First-principles data

trigonal Zr33PdAu11C30 in P-3, no. 147, (0001) surface plane by PET-MAD, on structures that it relaxed and DFT didn't (remark: on the PdAu3 side of (0001), next to Au and Pd) -> H2O dissociation final-state energy EFS (adjacent fragments, ML potential energies and geometries) 0.99 eV
monoclinic Ni25RhPt5AuGe30BAs in Pm, no. 6, (011) surface plane by PET-MAD, on structures that it relaxed and DFT didn't (remark: on the Ge6BAs side of (011), O next to B, H to Ni and Pt) -> H2O dissociation final-state energy EFS (adjacent fragments, ML potential energies and geometries) -1.46 eV
Sc2Ta3Hg2C4 in P-3m1, (0001) surface by PET-MAD, on structures that it relaxed and DFT didn't (remark: on (0001), next to Hg) -> H2O dissociation final-state energy EFS (adjacent fragments, ML potential energies and geometries) 0.57 eV
hexagonal Zr3Mo2N6 in P-6m2, no. 187, (0001) surface plane by PET-MAD, on structures that it relaxed and DFT didn't (remark: on (0001), next to N) -> H2O dissociation final-state energy EFS (adjacent fragments, ML potential energies and geometries) -0.34 eV
monoclinic Li2IrO3 in P2_1/m, no. 11, (001) surface plane by PET-MAD, on structures that it relaxed and DFT didn't (remark: on (001), O next to Li, H to O) -> H2O dissociation final-state energy EFS (adjacent fragments, ML potential energies and geometries) -0.83 eV
triclinic PbBi25MnThTe7Se11S3 in P1, no. 1, (001) surface plane by PET-MAD, on structures that it relaxed and DFT didn't (remark: on the Bi side of (001), next to Bi) -> H2O dissociation final-state energy EFS (adjacent fragments, ML potential energies and geometries) 2.18 eV
tetragonal NiPd4Pt8Al in P4/mbm, no. 127, (103) surface plane by PET-MAD, on structures that it relaxed and DFT didn't (remark: on (103), O next to Al and Pt, H to Pt) -> H2O dissociation final-state energy EFS (adjacent fragments, ML potential energies and geometries) -0.72 eV